We ran r2SCAN+U+rVV10 on ZrMnF₆ (space group C2/m) and found that its formation energy is -3.56 eV/atom.

We ran r2SCAN+U on PuCsBr₂Cl₆ (space group P-1) and found that its formation energy is -1.47 eV/atom.

When Fe₃O₁₆P₂ (space group C2/m) is calculated with r2SCAN+U, the formation energy is -1.29 eV/atom.

We ran r2SCAN+U on Ni₂Fe₃TiP₆O₂₄ (space group R3) and found that its formation energy is -2.23 eV/atom.

When CuBaAs₂O₇ (space group P2₁/c) is calculated with r2SCAN+U, the formation energy is -1.83 eV/atom.

When FeNi₃Te₄ (space group P-43m) is calculated with DFT (r2SCAN), the formation energy is -0.13 eV/atom.

We ran DFT (r2SCAN) on In₃Zn₂Ti₄ (space group C2/m) and found that its formation energy is -0.16 eV/atom.

We ran DFT (r2SCAN) on MgHf5Pd6 (space group Immm) and found that its formation energy is -0.63 eV/atom.